SevenNet-0 (machine-learned potential) predicts that Co3Pd5Ni2 (P3m1) (at 5 GPa) has a cell volume per atom of 13.1 Å3/atom. DFT-PBE predicts that LiLaBi2 (P4/nmm) (under uniaxial strain of -0.75% in the [110] direction) has a cell volume per atom of 28.7 Å3/atom. When In0.5Ga0.5As (alloy, F-43m) is measured, the band gap is 0.81 eV. DFT-r2SCAN predicts that CuPt-type In0.5Ga0.5As (remark: doubtful: the gap is so narrow that the bands may be crossed or inverted) has a computed smallest valence-to-conduction band gap at the same k-point of 0.120 eV. DFT-PBEsol predicts that Hf3Zr3SiC2N3 (Cm) ((001) plane strained biaxially by -0.8%) has an a of 5.743 Å, a unit-cell edge length b of 9.932 Å, a c-axis length of 5.774 Å, a D_calc of 9.663 g/cm3, a ⟨dNN⟩ of 2.242 Å and a shortest C nearest-neighbour distance of 2.288 Å.